According to PBEsol, the band of the scissor of CH2 bonded to C and N (mixed with the antisymmetric deformation of CH3 bonded to C; 2 modes per cell) at the reacting site after the step O-H* + SiMe3(NEt2) → O-SiMe2(NEt2)* + CH4 on α-cristobalite SiO2(101) slab bearing 4.9 single silanols (≡Si-OH) per square nanometer of surface (1.6 nm² cell) (remark: such values missed their lab check in r2SCAN+rVV10; the product may have lower forms) has an ω_harm (intensity-weighted mean) of 1433 cm-1.